Calculated properties

- orthorhombic Fe₂OF₃ (space group Cmcm), +1% equibiaxial strain in (001): PBE+U (remark: not the ground state) magnetic moment 1.50 μB/atom
- rhombohedral Co₂Cu₃ (space group R3̄m): DFT-PBEsol magnetic moment 0.63 μB/atom
- HfZr2VN4 (space group Pmm2): DFT-PBE magnetic moment 0.18 μB/atom
- rhombohedral Mg₃Mn₃B₄O₁₂ (space group R3): PBE+U magnetic moment 0.23 μB/atom
- orthorhombic CoNi₃ (space group Cmmm): MS2 magnetic moment 0.95 μB/atom [expt.: Co0.25Ni0.75 (alloy, Fm-3m): saturation moment per atom 0.89 μB]
- trigonal MnVO₂F₄ (space group P3₁): PBE+U magnetic moment 0.50 μB/atom
- tetragonal FeGa₂ (space group P4/mmm): DFT-PBE magnetic moment 0.61 μB/atom
- rhombohedral MgNiTi₂O₆ (space group R3): hybrid DFT (HSE06) magnetic moment 0.20 μB/atom
- orthorhombic Mn₂FePtNi₁₂ (space group Pmmm): DFT-PBEsol magnetic moment 1.04 μB/atom
- Ti2Mo2CN3 (space group P3m1), -1.5% uniaxial strain along [0001]: DFT-PBE (remark: doubtful) magnetic moment 0.15 μB/atom
- hexagonal Mo₂VWS₈ (space group P6̄m2): HSEsol magnetic moment 0.08 μB/atom
- tetragonal Ba₂RuPbO₆ (space group P4/mmm): DFT-PBEsol magnetic moment 0.27 μB/atom
- hexagonal LaRu₃Pb₂ (space group P6/mmm), at 3 GPa: DFT-PBEsol magnetic moment 0.09 μB/atom
- double perovskite Ba₂NaOsO₆: DFT (r2SCAN) magnetic moment 0.10 μB/atom [expt.: saturation moment per atom 0.02 μB (double perovskite)]
- tetragonal LaTiO₂Te (space group P4/mmm): LAK (remark: doubtful) magnetic moment 0.11 μB/atom
- orthorhombic PtNi₂ (space group Immm), -3% strain applied along the [100] axis: DFT-PBEsol magnetic moment 0.55 μB/atom
- Fe3Co5 (space group Pmm2), +1.6% biaxial strain in the (010) plane, other dimensions held: DFT-PBEsol (remark: doubtful) magnetic moment 1.02 μB/atom
- tetragonal ScFe₅Sn₂C₂ (space group I4/mmm): DFT-PBE (remark: not the ground state) magnetic moment 0.90 μB/atom
- monoclinic LaTiTaNbO₈ (space group P2): hybrid DFT (HSE06) magnetic moment 0.08 μB/atom
- tetragonal La₂CoSiO₆ (space group P4/mmm), at the lattice parameters of La₂CoTiO₆: vdW-DF (remark: doubtful) magnetic moment 0.17 μB/atom
- Mn4HgPb (space group P-6m2): DFT (LDA) (remark: not the ground state; doubtful) magnetic moment 2.19 μB/atom
- orthorhombic RbK₂Mn₂O₄ (space group Cmcm): PBE+U magnetic moment 0.78 μB/atom
- hexagonal Ti₃Co₃GeSi₂ (space group P6̄2m), +2% strain applied along the [11̄00] axis: DFT-PBE magnetic moment 0.05 μB/atom
- hexagonal TiMn₂ (space group P6₃/mmc), -2.4% equibiaxial strain in (0001): DFT (r2SCAN) magnetic moment 1.53 μB/atom